Calculations on an O atom (bonded to 1 In and 2 Ga; 2.98 Å from the defect) at an O vacancy holding one H (charge +1; as H on metal; the missing O was bonded to 1 Ga and 2 Zn; nearest metals Ga at 1.8 Å, Zn at 2.1 Å, Zn at 2.8 Å, In at 3.1 Å and Ga at 3.7 Å) in a-InGaZnO4 (low density, 4.75 g/cc) with r2SCAN meta-GGA (remark: such values missed their lab check; a learned potential made the glass) yield a ¹⁷O QCC (C_Q) of 4.17 MHz and an electric field gradient asymmetry parameter of 0.60.
With r2SCAN-D4//PBE0-D3(BJ), we obtain for the gas-phase reaction Al(CH3CH(CH2)CH3)2Cl → Al(CH3CH(CH2)CH3)Cl + CH3CH(CH2)CH3 (remark: not checked against measurements) an enthalpy of reaction at 298 K of 299.3 kJ/mol.
Calculations on CCHO adsorbed on Mo(111) with rev-vdW-DF2 yield an adsorbate net charge from Bader charge analysis of -1.66 e, a work function change upon adsorption at one adsorbate per 1.2 nm² of -0.04 eV and an upper end of the adsorbate's harmonic vibrational spectrum of 2987 1/cm.
Calculations on hexagonal RbAu5 in P6/mmm (r²SCAN geometry) with r2SCAN with spin–orbit coupling + Boltzmann transport with a constant relaxation time (remark: the same calculation in r2SCAN missed its lab check on Hall coefficients for a constant mean free path; a component's sign depends on the scattering that is assumed) yield a weak-field ordinary Hall coefficient at 295 K with the magnetic field along the a axis of 1.52 ×10⁻¹⁰ m³/C, an initial slope dρ_H/dB of the ordinary Hall resistivity at 295 K for B ∥ c (negative if electron-like) of -1.84 ×10⁻¹⁰ m³/C and an ordinary R_H at 295 K (low-field limit, directional average, negative if electron-like) of 0.399 ×10⁻¹⁰ m³/C.
Calculations on the N(CH3)2 adlayer on the Sc/Si-terminated ScSi(010) surface (c < a < b) (periodic surface cell of 1.16 square nanometres) with rev-vdW-DF2 (remark: the surface itself rearranges; a forced packing, past saturation; the program warned about an electronic state) yield a WF at 6.9 per nm² of 3.34 eV and an average QTAIM (Bader) charge per adsorbate at 6.9 nm⁻² of -0.64 e.
Calculations on the reaction Rh(acac)(CO)2* + O* → Rh(CO)2* + CH3C(O)2CHC(CH3)O* on Rh(111) precovered with 5.1 O per nm² (1.57 nm² cell, acac: acetylacetonate) with harmonic transition-state theory on r2SCAN+rVV10//rev-vdW-DF2 (remark: the same calculation in rev-vdW-DF2 missed its lab check on clean surfaces' barriers; the barrier may be too low, as DFT didn't follow the whole path; DFT didn't follow the whole path; the slab's lower magnetic state isn't used; may be too fast, as any rise to the separated fragments isn't counted) yield a log10 k_fwd (s⁻¹ per site, unit coverages) at 200 °C of -4.4, a log10 k_fwd (s⁻¹ per site, unit coverages) at 300 °C of -1.3 and a log10 k_fwd (s⁻¹ per site, unit coverages) at 400 °C of 0.9.
With RPBE//rev-vdW-DF2, we obtain for the decomposition of adsorbed Rh(CH3C(CH2)CH3)(PF3)2 to adsorbed Rh(PF3)2 and CH3C(CH2)CH3 species on the Al/Rh-terminated (110) surface of RhAl (remark: this method puts whole depositions too far uphill; a bond is so stretched that an adsorbate may be little more than its pieces) a reaction energy with each species adsorbed separately of -0.46 eV.
Calculations on the aqueous cleavage of the Si-N bond of Si(NH2)3-NHSi(OH)3 (a cluster model of silicon nitride) by HF2⁻ (3 further explicit waters, etchant at 1 mol/L, associative path) with B3LYP-D4/C-PCM (remark: this method missed its lab check; probably overstates the barrier, as another protonated group would leave first; ωB97M-V's Si-N barriers are far below those from measured etch rates) yield a free energy difference at 25 °C between the two points that fix the ωB97M-V barrier (upper minus lower) of 43.9 kJ/mol.
Calculations on the gas-phase ion-pair formation e⁻ + SiH(OEt) → Si(OEt)⁺ + H⁻ + e⁻ with ωB97M-V//ωB97X-D3(BJ) (remark: not checked against measurements) yield a thermodynamic energy threshold E_thr at 0 K of 8.37 eV.
With r2SCAN with HSE06 band edges, we obtain for a calcium dopant on an indium site in monoclinic ordered In0.125Al0.875N in Cm (chemically ordered alloy, μ − μ_element = -2.43 eV for Ca and 0 eV for In) (remark: not checked against measurements) a formation energy in the -1 charge state with the Fermi level at the valence band maximum of 4.78 eV and a defect formation energy with E_F halfway between the VBM and CBM of 2.52 eV.
Calculations on tetragonal Ta3Be2 in P4/mbm ((110) single crystal, transport along [001], fully diffuse surface scattering (p = 0)) with r2SCAN + a Boltzmann size-effect model (remark: not checked against measurements; its bulk resistivity comes from a calculation that missed its lab check; the phonons aren't converged) yield a ρ_film (5 nm, 295 K) of 26.2 micro-ohm cm, a ρ_film (10 nm, 295 K) of 23.7 micro-ohm cm and a ρ_film (20 nm, 295 K) of 22.5 micro-ohm cm.
With PBEsol ΔSCF on r2SCAN+rVV10 geometries, we obtain for an O atom (in C4H11O3Si; bonded to H and Si; accepting an H bond from O) of the adsorbed product of the step O-Si(OEt)3* + H2O → O-Si(OH)(OEt)2* + EtOH (earlier: Si(OEt)4 binds at O-H and loses OEt as EtOH) on low-cristobalite SiO2 (101) facet terminated by single silanols at 4.9/nm² (adsorbed at an areal density of 0.61/nm²) (remark: not checked against measurements; the product may have lower forms) an E_B(O 1s) − E_B(O 1s of O bonded to 2 H in gas-phase H2O) of -1.08 eV.
Calculations on the S–Cl bond in gas-phase SCl with B2GP-PLYP-D3(BJ)//ωB97X-D3(BJ) (remark: not checked against measurements) yield a bond cleavage energy at 0 K of 2.79 eV.
With r2SCAN+rVV10, we obtain for XeF2 on Si(100)-(2×1) with each dimer atom capped by a single H (coverage 0.85 per nm², reacted: split into Xe (unbound) and 2 × F (on Si), 2 Xe-F bonds opened) (remark: not checked against measurements; other products may be lower) a reactive adsorption energy relative to the gas-phase molecule (negative = exothermic) of -6.60 eV.
With PBE0-D3(BJ)//ωB97X-D3(BJ), we obtain for the gas-phase dissociative ionization e⁻ + GaBr3(thf) → GaBr2(thf) + Br⁺ + 2 e⁻ (thf: tetrahydrofuran) (remark: not checked against measurements) a thermodynamic energy threshold E_thr at 0 K of 15.53 eV.
Calculations on the gas-phase ion-pair formation e⁻ + B(CF3)3 → B(CF3)2⁺ (rearranged) + CF3⁻ + e⁻ with B2GP-PLYP-D3(BJ)//ωB97X-D3(BJ) (remark: not checked against measurements) yield a thermodynamic energy threshold E_thr at 0 K of 8.18 eV.